r²SCAN+rVV10 run on single Cs atom on suspended single-layer 1H-WSe2 with one V_Se in the top face, where it lands from above finished: Bader partial charge of cesium = 0.85 e, site-projected moment of Cs (Hirshfeld scheme) = 0.01 μ_B, total magnetic moment = 1 μ_B, distance of closest approach between Cs and Se atoms = 3.71 Å, distance of closest approach between Cs and W atoms = 4.08 Å
r²SCAN+rVV10 run on single Cs adatom on suspended graphene with a tetravacancy made by removing one C atom and its three neighbours, each of its 6 edge atoms terminated by one H, where it lands finished: Bader partial charge of cesium = 0.89 e, site-projected moment of Cs (Hirshfeld scheme) = 0.00 μ_B, total magnetic moment = 1 μ_B, distance of closest approach between Cs and C atoms = 3.07 Å
r²SCAN run on an extra Cs atom in amorphous Si3N4, charge +1, mean over cells (remark: a learned potential made the glass) finished: Cs Bader charge, transition-state configuration of migration = 0.70 e, transition-state total magnetic moment for migration = 0 μ_B, nearest-neighbour distance of Cs at the migration saddle point = 2.54 Å, strain energy of the glass at the transition state of migration = 6.42 eV
r²SCAN+rVV10 run on one Cs atom on free-standing monolayer 1H-MoS2 with a vacancy of one Mo and three of its S neighbours (cut from the upper face), where it lands from above finished: Bader partial charge of cesium = 0.88 e, site-projected moment of Cs (Hirshfeld scheme) = 0.01 μ_B, total magnetic moment = 1 μ_B, distance of closest approach between Cs and S atoms = 3.55 Å, distance of closest approach between Cs and Mo atoms = 4.01 Å